Calculated properties

HSE06 on r2SCAN geometries run on amorphous Si4O5N2 with one added Sn atom, Fermi level in the centre of the gap (remark: not checked against measurements; a learned potential made the glass; no lower charge was tried) finished: most stable charge state = 0.00 e
r2SCAN+rVV10 on rescaled rev-vdW-DF2 geometries run on outward hopping of atomic H at the Rh(100) facet, surface coverage of 10.4 H atoms per nm², 6 per supercell, most weakly adsorbed atom going from its most favorable site no deeper than 2.15 Å to its most favorable surface site, the rest left on the surface (remark: not checked against measurements; the saddle leads to a state with another adatom moved; not the effective barrier, as the route passes a lower minimum that would trap the atom) finished: energy of the saddle point relative to the starting site (without zero-point energy) = 0.20 eV
ωB97M-V/SMD//B3LYP-D4 with no outer waters run on [Ga(C6H12NO4)(H2O)2]²⁺ in aqueous solution, octahedral, singlet, ligand bound by 2 alcohol OH, 1 amine N and 1 carboxyl O, protonated at coordinated alcohol O ×2; ligand, in any protonation state: bicinate finished: intrinsic atomic orbital charge on Ga = 1.31 e, intrinsic atomic orbital charge on the bicinate ligand = 0.17 e, mean intrinsic atomic orbital charge per water ligand = 0.26 e, intrinsic atomic orbital charge on the most positive H = 0.460 e
DD-RSH-CAM run on wurtzite beryllium monoxide (P63mc, #186), bromine on the oxygen site (remark: a further charge may be stable; this method missed its lab check) finished: highest stable charge = 1 e, lowest stable charge = -1 e
ωB97M-V//r2SCAN+rVV10 run on amorphous ZrF4, reaction ZrH* + F* + H2(g) → ZrH2* + HF(g) at a top Zr atom (originally bonded to 6 F), 1.39 nm² cell (remark: not checked against measurements; one site of one small amorphous model) finished: reaction energy of the ligand's uptake = 2.05 eV
PBEsol + Landauer transport run on Mg-decorated Σ9 (221)[1-10] symmetric tilt grain boundary in fcc Ir, on Ir sites, solute coverage 4.51 atoms/nm² (remark: the same calculation in r2SCAN missed its lab check on pure metals' clean boundaries; may not be converged) finished: specific resistance added to the clean boundary's = 0.323 fΩ m², specific resistance = 0.933 fΩ m², mean electron reflection probability = 64.8 %, Landauer conductance per area = 0.6948 ×10¹⁵ S/m²
RPBE//rev-vdW-DF2 run on SiH2CH3 on Me-amd-precovered Co/Si-terminated CoSi(100) (3.2 Me-amd/nm²), 1.56 nm² cell, Me-amd: N,N'-dimethylacetamidinate (remark: the same calculation in rev-vdW-DF2 missed its lab check on clean surfaces; the layer has a lower arrangement that the search missed; the clean surface's cell may differ in width) finished: change in adsorption energy from the clean surface (positive if weaker) = 1.48 eV
r2SCAN+rVV10 run on Sn 4-mer on clean Ge(100) reconstructed p(2×2) with buckled dimers, most stable of the structures adsorbed flat (remark: the flat form isn't level) finished: shortest Sn-Sn distance within the cluster = 3.10 Å, shortest distance to a surface Ge atom = 2.71 Å, net Bader charge on the cluster = 0.92 e, net Hirshfeld spin moment on the cluster = 0.0 μB, adhesion energy against the free cluster frozen in this shape (positive if bound) = 7.65 eV
r2SCAN+rVV10 run on α-cristobalite SiO2 (101) slab, NH2 coverage 4.9 nm⁻², etch step (*O)SiF3 + HF(g) → *OH + SiF4(g) (HF breaking the last Si-O back bond; once the site has reacted with 2 HF), 1.63 nm² slab model (remark: the surface is metastable, as it has a lower form) finished: length of the new O-H bond in the product = 0.97 Å
LAK on r2SCAN geometries run on amorphous In-Ga-Zn oxide (In:Ga:Zn = 2:1:3), O atom (bonded to 1 In and 2 Zn; 2.72 Å from the defect) at an O vacancy (charge +2; the missing O was bonded to 2 Ga and 2 Zn; nearest metals Ga at 1.9 Å, Zn at 2.4 Å, Ga at 2.4 Å, Zn at 2.5 Å and Zn at 3.6 Å) (remark: such values missed their lab check; a learned potential made the glass; includes a lasting rearrangement of the glass) finished: quadrupole coupling C_Q of ¹⁷O = 4.22 MHz
PBEsol on HSE06 geometries run on HfO2 (hafnium dioxide) (Pca21, #29), defect pair of yttrium on the hafnium site and carbon on the oxygen site, charge 0, spin 1/2, on the O site with 4 Hf at a mean 2.18 Å, about C1 symmetry, nucleus: Hf with 6 O at 2.03 to 2.23 Å and 1 C at 2.21 Å, 2.21 Å from the atom with the most spin (remark: the electron may be partly the host's own; the isotropic part lacks core polarization) finished: isotropic ¹⁷⁷Hf hyperfine coupling a = -8.56 MHz, axial ¹⁷⁷Hf hyperfine coupling b (A∥ = a + 2b) = 0.60 MHz
r2SCAN on HSE06 geometries run on HfZrO4 (Pc), Al on Hf's site next to W on Hf's site, polar orthorhombic phase, Hf and Zr in alternate (001) planes, charge -1, spin 1, about C1 symmetry, nucleus: Zr with 7 O at 2.02 to 2.34 Å, 3.41 Å from the atom with the most spin finished: net spin on the atom (in its Voronoi cell) = 0.007 electrons
HSE06 hybrid DFT run on a Ge vacancy near the interface of SiO2 on Si0.5Ge0.5(001) strained to Si, 9.0 Å into the Si0.5Ge0.5 from interface 2, at a site bonded to 2 Ge + 2 Si (remark: one site in one model) finished: net spin moment (charge state 0) = 0.00 μB, shortest distance across the vacancy, Si-Ge (charge state 0) = 2.82 Å
HSE06 on r2SCAN geometries run on amorphous gallium-zinc oxide (5:1 Ga:Zn), O atom (bonded to 3 Ga at 1.82 to 2.00 Å), defect-free, melt-quenched sample 3 (remark: such values missed their lab check; a learned potential made the glass) finished: quadrupole coupling C_Q of ¹⁷O = 3.73 MHz
transition-state theory on RPBE//r2SCAN+rVV10 run on (0001) surface of β-Si3N4 covered with OH (6.0 nm⁻²) and NH (6.0 nm⁻²), reaction O-H* + AlMe3 → O-AlMe2* + CH4 (first ligand exchange), lateral cell size 1.50 nm² (remark: r2SCAN+rVV10 missed its lab check on barriers) finished: log10 of the rate of crossing the barrier in s⁻¹ (from the gas at 1 Torr, per free site, 200 °C) = -4.6, log10 of the rate of crossing the barrier in s⁻¹ (from the gas at 1 Torr, per free site, 300 °C) = -3.8, log10 of the rate of crossing the barrier in s⁻¹ (from the gas at 1 Torr, per free site, 400 °C) = -3.2
optB88-vdW//rev-vdW-DF2 run on decomposition of Si2Cl6* into SiCl2SiCl3* and Cl* over the Mo/Si-terminated (110) facet of MoSi2 in its tetragonal phase (remark: the same calculation in rev-vdW-DF2 missed its lab check; the barrier may be too low, as DFT didn't follow the whole path; it probably has a faster way to split) finished: activation barrier from the adsorbed reactant = 0.06 eV, energy of the transition state relative to the gas-phase reactant = -2.05 eV